First-principles data

formula & space group & functional & remark & result \\
\hline
RbTa2SbO8 & P2/c & r2SCAN+rVV10 & - & shear modulus G 38 GPa; Young's modulus E 99 GPa \\
Co₂RhPt & P2/m, #10 & r2SCAN & - & density ρ 13.35 g cm⁻³; formation energy ΔE_cp relative to the most competing phases 26 meV/atom; E_coh 5.19 eV/atom; DOS(E_F) 0.66 per eV per atom \\
SmAgTe₂ & Pnma, #62 & r2SCAN+rVV10 & 4f moments left out & magnetic moment per atom 0.00 Bohr magnetons per atom \\
ZrPdSb & Pnma, #62 & r2SCAN & - & enthalpy of formation -0.80 eV/atom \\